DFT results

bixbyite In2O3 [Ia-3], As on O's site, charge +2, spin 1/2, about C1 symmetry, nucleus: In with 5 O at 2.08 to 2.22 Å and 1 As at 2.70 Å, 2.7 Å from the atom with the most spin by hybrid DFT (HSE06) (remark: this charge is never the stable one; the isotropic part lacks core polarization) → ¹¹⁵In hyperfine A-tensor eigenvalue with the smallest absolute value 20.9 MHz, ¹¹⁵In A-tensor principal component (middle in magnitude) 23.1 MHz, largest-magnitude principal value of the ¹¹⁵In hyperfine tensor 66.6 MHz